{"compound": "hydroxylated α-Al2O3 (0001) facet with bridge-bonded OH at a surface concentration of 15.3/nm²", "system": "Cl atom (in Cl3Ti; bonded to Ti; accepting an H bond from O; Cl-Ti 2.27 Å; one of 2 alike) of the adsorbed product of the step O-H* + TiCl4 → O-TiCl3* + HCl, surface coverage 0.73 nm⁻²", "method": "HSE06 ΔSCF on r2SCAN+rVV10 geometries", "remark": "not checked against measurements; the product may have lower forms", "Cl 2p3/2 BE shift (reference: Cl attached to Ti in TiCl4 vapor) [eV]": -3.42}
{"compound": "amorphous SiO2 with a surface OH density of 4.1 nm⁻²", "system": "Cl atom (bonded to Ta; Cl-Ta 2.33 Å; one of 4 alike) of intact adsorbed TaCl5, surface coverage 0.69 nm⁻²", "method": "r2SCAN ΔSCF on r2SCAN+rVV10 geometries", "remark": "not checked against measurements; one small patch, and a learned potential made the glass; the surface is metastable, as it has a lower form", "ΔEb(Cl 2p3/2) relative to the Ta-bound Cl site in an isolated TaCl5 molecule (2.27 Å from its non-H neighbor) [eV]": -1.73, "initial-state part of the Cl 2p3/2 shift (relative to Cl bonded to Ta in gaseous TaCl5, 2.27 Å from its heavy neighbour) [eV]": -1.04, "final-state (screening) part of the Cl 2p3/2 shift (relative to Cl bonded to Ta in gaseous TaCl5, 2.27 Å from its heavy neighbour) [eV]": -0.69}
{"compound": "Ru(0001)-(2×2) with 0.25 ML of O in hcp sites", "system": "Cl atom (bonded to B, and to Ru of the surface) of intact adsorbed BCl3, surface coverage 0.99 nm⁻²", "method": "r2SCAN ΔSCF on r2SCAN+rVV10 geometries", "remark": "not checked against measurements; at best metastable, as a reacted form is lower", "Cl 2p3/2 binding energy plus the adsorbate-free surface's work function minus the 2p3/2 binding energy of Cl bonded to B in gaseous BCl3 [eV]": -2.72, "initial-state term of ΔEB(Cl 2p3/2) relative to Cl attached to B in BCl3 gas, after adding the work function Φ of the adsorbate-free surface [eV]": 0.32, "electronic relaxation part of the work-function-corrected chlorine 2p3/2 XPS shift vs. Cl attached to B in BCl3 vapour (Φ of the adsorbate-free surface added) [eV]": -3.04}
{"compound": "clean Ir(111) surface", "system": "Cl atom (bonded to Hf) of intact adsorbed HfCl4, surface coverage 0.98 nm⁻²", "method": "r2SCAN ΔSCF on r2SCAN+rVV10 geometries", "remark": "not checked against measurements; a charge-transfer final state, so the main line may lie higher", "Cl 2p3/2 binding energy plus the adsorbate-free surface's work function minus the 2p3/2 binding energy of Cl bonded to Hf in gaseous HfCl4 [eV]": -2.39, "electronic relaxation part of the work-function-corrected chlorine 2p3/2 XPS shift vs. Cl attached to Hf in HfCl4 vapour (Φ of the adsorbate-free surface added) [eV]": -1.90}
{"compound": "bare Si(100), with buckled dimers (p(2×2))", "system": "Cl atom (bonded to P; one of 3 alike) of intact adsorbed PCl3, coverage 0.85 per nm²", "method": "HSE06 ΔSCF on r2SCAN+rVV10 geometries", "remark": "not checked against measurements; at best metastable, as a reacted form is lower; less sure, as electrons probably drifted into a level that the hole pulls down", "Cl 2p3/2 BE shift (reference: Cl attached to P in PCl3 vapor) [eV]": -1.07}
{"compound": "F/a-HfO2 at 6.7 F atoms nm⁻²", "system": "Cl atom (bonded to Hf of the surface) of reacted MoO2Cl2 (split into ClMoO2 (on Hf and O) and Cl (on Hf)), surface coverage 0.84 nm⁻²", "method": "PBEsol ΔSCF on r2SCAN+rVV10 geometries", "remark": "not checked against measurements; one small patch, and a learned potential made the glass; the surface is metastable, as it has a lower form; other products may be lower", "Cl 2p3/2 BE shift (reference: Cl attached to Mo in MoO2Cl2 vapor) [eV]": -3.02}